HCHO adsorbed on the amorphous HfO<sub>2</sub> surface carrying 6.7 OH per square nanometre (0.84 intact molecules per nm²) was studied in r2SCAN+rVV10 (remark: one small patch, and a learned potential made the glass; at best metastable, as a reacted form is lower in r2SCAN+rVV10; a bond of the surface opens), where its shortest adsorbate–surface O–Hf distance equals 2.09 Å, its shortest adsorbate–surface C–O distance equals 1.47 Å, its shortest donor-H-to-acceptor distance in O-H···O hydrogen bonds from the surface equals 1.84 Å, its largest Δr(C–O) upon adsorption equals 0.159 Å and its largest Δr(C–H) upon adsorption equals -0.010 Å.

An O atom (bonded to 4 In; 2.58 Å from the defect) at an O vacancy holding one H (charge -1; as H on metal; the missing O was bonded to 2 In and 1 Ga; nearest metals In at 2.0 Å, In at 2.0 Å, In at 3.4 Å, In at 3.4 Å and In at 3.5 Å) in amorphous In-Ga oxide (In:Ga = 3:1) was studied in r2SCAN meta-GGA (remark: not checked against measurements; a learned potential made the glass; metals trap two of the electrons, and in HSE06 such forms are almost never as stable as charge +1; without the cell's charged background, about 0.2 eV higher per unit of positive charge; with the core hole its sign may differ), where its initial-state contribution to the O 1s binding energy shift from the average over O atoms in the defect-free film equals 0.04 eV and its defect-induced initial-state shift in the O 1s binding energy of the same atom equals -0.19 eV.

gaseous IrCl(CO)2 (name: dicarbonylchloroiridium) was studied in ωB97M-V without VV10//ωB97X-D3(BJ), where its electric dipole moment equals 1.42 D.

Within LAK ΔSCF on r2SCAN geometries, a Zn atom (neighbours O at 1.88, 1.96, 1.97 and 2.02 Å; nearest metal Zn at 2.98 Å; 2.59 Å from the defect) at interstitial H (charge +1; as a hydroxyl; nearest metals Zn at 2.4 Å, In at 2.5 Å, Zn at 2.6 Å, In at 2.7 Å and Ga at 3.0 Å) in amorphous 4:2:3 indium-gallium-zinc oxide (remark: not checked against measurements; a learned potential made the glass; without the cell's charged background, about 0.2 eV higher per unit of positive charge) is found to have a Zn 2p core-level binding energy shift relative to the Zn average in the defect-free film of 0.46 eV.

Within r2SCAN+rVV10, the reaction HfCl3* → HfCl2* + Cl* (further dissociation; following HfCl4 → HfCl3* + Cl*; the grafted Hf is bonded to three O of the surface) on bare amorphous InGaZnO4 (1.16 nm² cell) (remark: one patch of a glass that a learned potential made; other bonds change too) is found to have a zero-point correction to the activation barrier of 0.00 eV and a zero-point correction to the reaction energy of 0.01 eV.

A surface Zr atom (bonded to 6 O, and to O of the adsorbate; 1.3 Å below the adsorbate-free surface's top heavy atom) beside the adsorbed product of the step O-HfCl3* + H2O → O-HfCl2(OH)* + HCl (earlier: HfCl4 binds at O-H and loses Cl as HCl) on monoclinic ZrO<sub>2</sub>(-111) hydroxylated to 4.5 bridged OH groups/nm² (surface coverage 0.75 nm⁻²) was studied in PBEsol ΔSCF on r2SCAN+rVV10 geometries (remark: its lab check passed, but had no case like this; the product may have lower forms; less sure for a transition metal in a compound), where its ΔE<sub>B</sub>(Zr 3d5/2) relative to the substrate line equals 0.08 eV.

Within HSE06//r2SCAN+rVV10, initially bare wurtzite ZnO(10-10) after O → 2 Cl substitution of 3.0 O per nm² (1.34 nm² surface cell) (remark: a rebuilt layer, which a real surface needn't reach) is found to have a valence band maximum of the slab relative to vacuum of -7.26 eV and a conduction band minimum of the slab relative to vacuum of -4.62 eV.

gaseous IrCl3(OH)⁻ (triplet, anion of: trichloro(hydroxo)iridium) was studied in ωB97X-D3(BJ), where its θ<sub>max</sub>(Cl–Ir–O) equals 179 deg.

the aqueous conversion of [PbCl2(H2O)] (trigonal pyramidal, singlet) to [PbCl2] (bent, singlet) (stoichiometry completed with H₂O(l)) was studied in LC-ωPBE-D3(BJ)/SMD//B3LYP-D4 with no outer waters (remark: not checked against measurements), where its standard Gibbs energy difference (products − reactants) at 25 °C equals 7.6 kJ/mol.

Within GGA-PBEsol, randomly distributed Si vacancies in VSi<sub>2</sub> (space group No. 180) (concentration 9% on the silicon sublattice, 5.8 per 100 sites overall) is found to have a N(E<sub>F</sub>) of 0.52 states/(eV atom).

A free-standing 1.91 nm thick (111) film of Au (space group Fm-3m) (8 atomic layers, 300 K, current along [1-21]) was studied in PBEsol + non-self-consistent spin-orbit coupling on rescaled r2SCAN geometries (remark: not checked against measurements), where its Sharvin conductance per unit width equals 21.0 G₀/nm, its Sharvin conductance per unit area equals 0.862 ×10¹⁵ S/m², its specific ballistic conductance (G/A) divided by its bulk value equals 0.975 and its conductivity normalised by its bulk value at the same constant τ equals 0.964.

the gas-phase dissociation GaCl3(PH3)⁺ (in loosely held pieces) → GaCl3 + PH3⁺ was studied in ωB97M-V//ωB97X-D3(BJ) (remark: not checked against measurements; DFT may falsely share the charge between the ion's pieces), where its D(0 K) equals 0.71 eV.

The reaction MoF6 → MoF6* (between the inhibitors) at a full inhibitor layer of butanal (bound by butanal → C4H7O* + ½ H2; 5.6 per nm²), less one molecule per cell, on bare TiN(100) (1.78 nm² cell, gas at 10 Pa) was studied in transition-state theory on optB88-vdW//r2SCAN+rVV10 (remark: not checked against measurements; a lower path may exist; from a constrained structure, not a true saddle; the top may be a constrained point on the way into the layer; with estimated vibrations), where its log10(net TOF / s⁻¹) at 250 °C, without competing reactions equals -5.6, its log10(net TOF / s⁻¹) at 400 °C, without competing reactions equals -1.3 and its log10(net TOF / s⁻¹) at 550 °C, without competing reactions equals -0.6.

The reaction H(g) + Cl* → HCl(g) (abstraction by a radical) at a surface Si atom on otherwise H-passivated 4H-SiC(11-20) (adjacent C-H group, surface supercell of 1.07 nm²) was studied in RPBE//r2SCAN+rVV10 (remark: not checked against measurements), where its reactant adsorption energy (negative if bound) equals 0.08 eV, its reaction energy ΔE, separated reactants → separated products equals -0.24 eV, its energy of reaction from isolated reactants to adsorbed products, before any product desorbs equals -0.21 eV and its desorption energy of the gaseous product equals -0.03 eV.

Al<sub>3</sub>Y with an amorphous structure (melt-and-quench method) was studied in GGA-PBEsol (remark: a learned potential made the glass), where its electronic density of states at the Fermi energy equals 0.49 states/(eV atom) and its energy above the P63/mmc crystal equals 0.192 eV/atom.

Within rev-vdW-DF2, bilayer ZrSe<sub>2</sub> (antiparallel, AbC AcB stacking) (stacking listed bottom to top, anions in uppercase) (remark: not checked against measurements) is found to have an electrostatic potential step Δφ across the slab (vacuum above minus below) of 89.3 mV, a frequency of the shearing vibration between rigid layers of 13.5 cm^-1, a rigid-layer breathing mode frequency of 32.3 cm^-1 and an interlayer electrostatic potential difference (top minus bottom, averaged over each layer's atoms) of 76.2 mV.